gas-phase dissociative electron attachment e⁻ + WO2Et2 → WO2Et + C2H5⁻ / B2GP-PLYP-D3(BJ)//ωB97X-D3(BJ) (remark: not checked against measurements) / thermochemical threshold energy at 0 K 3.62 eV
amorphous oxide of In and Ga in the atomic ratio 1:1, O atom (neighbours Ga at 1.94 Å (which has 3 O), Ga at 2.08 Å (5 O), In at 2.24 Å (6 O), In at 2.26 Å (6 O); 2.79 Å from the defect) at an O vacancy holding two H (charge +1; as H2; the missing O was bonded to 1 In and 2 Ga; nearest metals Ga at 1.8 Å, In at 2.1 Å, Ga at 3.0 Å, Ga at 3.0 Å and Ga at 3.2 Å) / HSE06 on r2SCAN geometries (remark: a learned potential made the glass; it may ionize in a larger cell; this form is never the stable one in HSE06) / net s spin on the atom (in its PAW sphere) 0.005 electrons / net p spin on the atom (in its PAW sphere) 0.033 electrons
bare InP(110), O atom (bonded to H and C, and to In of the surface) of intact adsorbed MeOH, coverage 0.68 per nm² / r2SCAN ΔSCF on r2SCAN+rVV10 geometries (remark: its lab check passed, but had no case like this) / core-level O 1s binding energy (from the vacuum level of the adsorbate-free surface, calibrated to one measured line) 538.29 eV
monoclinic ZrO2 (space group P2_1/c, monoclinic), Ge(Zr)–C(O), O site (4 × Zr, 2.15–2.27 Å), q = -2 / r²SCAN (remark: such values missed their lab check) / initial-state O 1s binding-energy shift from the perfect crystal (one atom 3.1 Å from the defect's centre, the higher in value of 2 sorts there) -0.31 eV / initial-state O 1s binding-energy shift from the perfect crystal (one atom 3.3 Å from the defect's centre) -0.35 eV / initial-state O 1s binding-energy shift from the perfect crystal (mean over 2 atoms 3.5 Å from the defect's centre) -0.40 eV / initial-state O 1s binding-energy shift from the perfect crystal (one atom 3.7 Å from the defect's centre) -0.35 eV
the Σ25 (534)[11-2] symmetric tilt grain boundary in bcc Ta / r²SCAN / shortest Ta-Ta distance 2.56 Å
amorphous mixed oxide of indium, gallium and zinc in the atomic proportions 1:1:2, O atom (neighbours Ga at 1.89 Å (which has 4 O), Zn at 1.97 Å (4 O), Zn at 2.01 Å (4 O), Zn at 2.04 Å (4 O); 2.21 Å from the defect) at an O vacancy (charge +2; the missing O was bonded to 2 Ga and 1 Zn; nearest metals Ga at 1.7 Å, Zn at 1.9 Å, Ga at 1.9 Å, Zn at 3.3 Å and In at 3.3 Å), broadening width 1 eV, energies corrected to reproduce the experimental peak in ZnO / LAK with a full core hole on r2SCAN geometries (remark: such values missed their lab check; a learned potential made the glass; the structure isn't a minimum in HSE06; includes a lasting rearrangement of the glass) / onset of the O K-edge absorption (where the cross-section reaches 0.25 Mb) 532.70 eV / centroid of the O K-edge absorption (over 528 to 548 eV) 538.54 eV / peak energy of the O K-edge absorption (1st of 2 peaks) 535.3 eV / peak energy of the O K-edge absorption (2nd of 2 peaks) 545.0 eV
TaCl5 on a suspended single layer of MoS2, non-dissociative adsorption, θ = 0.72 nm⁻² / r2SCAN+rVV10 / shortest nonbonded distance from adsorbate Ta to surface S 3.74 Å / largest change in Ta-Cl bond length on adsorption 0.037 Å
Σ93 (825)[11-2] symmetric tilt grain boundary in fcc Ir / PBEsol + Landauer transport (remark: the same calculation in r2SCAN missed its lab check) / specific resistance 0.633 fΩ m² / mean electron reflection probability 56.3 % / Landauer conductance per area 0.8890 ×10¹⁵ S/m²
clean Ru(0001) surface, trimethylaluminium adsorbed on a full inhibitor layer of acetic acid (bound by AcOH → C2H3O2* + ½ H2; 7.6 per nm²), 1.57 nm² periodic slab model / transition-state theory on r2SCAN+rVV10 (remark: not checked against measurements; the inhibitors move aside, over an unknown barrier; with estimated vibrations) / Arrhenius activation energy of molecular desorption (250 °C) 0.85 eV / log10 of the prefactor of molecular desorption in s⁻¹ (250 °C) 18.5 / log10 of the rate constant of molecular desorption in s⁻¹ (150 °C) 8.3 / log10 of the rate constant of molecular desorption in s⁻¹ (250 °C) 10.3 / log10 of the rate constant of molecular desorption in s⁻¹ (350 °C) 11.6
amorphous Al2O3 with 7.2 OH per nm², reaction [C2H3O2]* + Mo(MeCp)(CO)2(NO) → [C2H3O2]Mo(MeCp)(CO)(NO)* + CO (Mo(MeCp)(CO)2(NO) = dicarbonyl(methylcyclopentadienyl)(nitrosyl)molybdenum) at a full inhibitor layer of acetic acid (bound by AcOH + OH* → C2H3O2* + H2O; 5.4 per nm²), 1.11 nm² cell, gas at 10 Pa / transition-state theory on rev-vdW-DF2//r2SCAN+rVV10 (remark: not checked against measurements; from a constrained structure, not a true saddle; one patch of a glass that a learned potential made; the reference layer relaxed to a lower form; the slab has a lower form; with estimated vibrations) / Arrhenius activation energy of the reaction from the adsorbed state (250 °C) 1.55 eV / log10 of the rate constant of the reaction from the adsorbed state in s⁻¹ (250 °C) -3.2 / log10 of the reverse rate constant in s⁻¹ (250 °C) 10.6 / log10 of the reaction probability per collision (250 °C) -17.1
OH-terminated amorphous HfO2 (6.7 OH nm⁻²), band of the bend of OH bonded to two Hf (the 5th highest in wavenumber of 5 such; one mode per cell), slab model with a cell area of 1.2 nm² / GGA-PBEsol (remark: not checked against measurements; one small patch, and a learned potential made the glass; rough, from few k-points) / infrared intensity (per cell, summed over both in-plane directions) 84 km/mol
InGaZnO4 (space group P2/m, monoclinic), H(i)–Zn(Ga), Ga and Zn ordered in rows, charge +1, spin 1/2, about C1 symmetry, nucleus: Ga with 5 O at 1.85 to 2.14 Å, 1.94 Å from the atom with the most spin / DD-PBE0 on HSE06 geometries (remark: the isotropic part lacks core polarization) / isotropic ⁶⁹Ga hyperfine coupling a -67.1 MHz / axial ⁶⁹Ga hyperfine coupling b (A∥ = a + 2b) 0.98 MHz
Mg2Ir5GaB2 (space group P4/mbm, tetragonal), DFT-r2SCAN optimised crystal structure / GGA-PBEsol / ballistic conductance per area (across the (001) plane) 0.585 ×10¹⁵ S/m² / ballistic conductance per area (across the (100) plane) 0.385 ×10¹⁵ S/m² / ballistic conductance per area (across the (110) plane) 0.355 ×10¹⁵ S/m² / ballistic conductance per area (across the (101) plane) 0.574 ×10¹⁵ S/m² / ballistic conductance per area (across the (111) plane) 0.565 ×10¹⁵ S/m²
silanol-terminated SiO2 (α-cristobalite, (101) face) with 4.9 single ≡Si–OH sites per nm², C atom (in C6H20HfN3O3Zr; bonded to 3 H and N; one of 6 alike) of the adsorbed product of the step Zr-O-H* + Hf(NMe2)4 → Zr-O-Hf(NMe2)3* + HNMe2 (earlier: ZrCl4 binds at O-H and loses Cl as HCl, then H2O replaces the grafted group's Cl with OH, releasing HCl (three times)), surface concentration Γ = 0.61 nm⁻² / HSE06 ΔSCF on r2SCAN+rVV10 geometries (remark: its lab check passed, but had no case like this; the product may have lower forms) / core-level C 1s binding energy (from the vacuum level of the adsorbate-free surface, calibrated to one measured line) 290.77 eV
a-In-Ga-Zn-O (In:Ga:Zn = 1:2:1) containing an F_i defect, at a site where it rests at charge -1 as a fluoride ion, with F bonded to Ga at 1.81 Å, Fermi level at the conduction band minimum, against ½F2 / HSE06 (relaxed in HSE06) (remark: a learned potential made the glass; not checked against measurements; one site in one model) / formation energy (charge -1) -3.34 eV
B2 ScCu (space group Pm-3m), r2SCAN structure / PBEsol + Boltzmann transport with a constant mean free path (remark: the same calculation in r2SCAN missed its lab check) / apparent carrier density from the size of the mean Hall coefficient at 295 K 10.7 ×10²² cm⁻³ / Hall mobility at 295 K per nm of mean free path 0.604 cm²/(V s)
asymmetric 33.6° grain boundary (-2 -13 5)/(-3 -3 2) (Σ33) in fcc Cu / GGA-PBEsol (remark: not checked against measurements) / grain boundary energy 1.14 J/m²
polar Pca2₁ HfO2 containing Ca on 3.12% of cation sites together with compensating O-site vacancies on 1.56% of O sites, (001)-oriented film at -1% epitaxial strain, biaxial, one Hf31CaO63 special quasirandom structure, uniform switching through the Pbcm phase, oxygen ions passing through the cation planes / r2SCAN+rVV10 / mean travel of the anions relative to the cations 0.688 Å / effective charge of an anion over its travel -2.00 e
amorphous Re2Al (a-Re2Al), prepared by the melt-quenching technique / r2SCAN on PBEsol geometries (remark: not fully relaxed; a learned potential made the glass) / density of states at the Fermi level 0.59 states/(eV atom) / energy above the I4/mmm crystal 0.340 eV/atom
Si2N2O (amorphous), one N2 molecule, at one cell's bottleneck, in a ring of 5 Si, 4 N and 1 O atoms, centred 1.87 Å from the nearest atom of the undisturbed glass, closest contact N to O 2.18 Å, at the transition state / r2SCAN+rVV10 (remark: a learned potential made the glass; for the intact gas, which may also react with the glass) / Bader charge of the molecule -0.21 e / bond length in the molecule 1.127 Å / largest displacement of an atom of the glass 0.51 Å / strain energy of the glass 1.50 eV
the reaction CH2CHCHCH* → CHCHCHCH* + H* on Si-terminated C54-TiSi2(111) / r2SCAN+rVV10//rev-vdW-DF2 (remark: not checked against measurements; the surface itself rearranges) / reaction energy (each species adsorbed separately) 0.14 eV
amorphous mixed oxide of indium, gallium and zinc in the atomic proportions 5:1:6, In atom (bonded to 6 O at 2.13 to 2.36 Å), melt-quench model no. 4, without defects / HSE06 on r2SCAN geometries (remark: such values missed their lab check, which had only other elements; a learned potential made the glass) / quadrupole coupling C_Q of ¹¹⁵In 225 MHz
B11 ZrAg, DFT-r2SCAN optimised crystal structure / LAK + Boltzmann transport with a constant relaxation time (remark: the same calculation in r2SCAN missed its lab check on Hall coefficients for a constant mean free path; a component's sign depends on the scattering that is assumed) / ordinary weak-field Hall coefficient at 295 K (negative if electron-like) (field along a) 0.751 ×10⁻¹⁰ m³/C / ordinary weak-field Hall coefficient at 295 K (negative if electron-like) (field along c) 1.16 ×10⁻¹⁰ m³/C / ordinary weak-field Hall coefficient at 295 K (negative if electron-like) (averaged over directions) 0.889 ×10⁻¹⁰ m³/C
Ru2Si (space group Pnma, orthorhombic) / r2SCAN+SOC + Boltzmann transport (remark: the same calculation in r2SCAN missed its lab check; the mean free path is too short for Boltzmann transport to be reliable) / phonon-limited resistivity at 295 K (along a) 62.4 μΩ cm / phonon-limited resistivity at 295 K (along b) 26.7 μΩ cm / phonon-limited resistivity at 295 K (along c) 55.3 μΩ cm / phonon-limited resistivity at 295 K (averaged over directions) 41.9 μΩ cm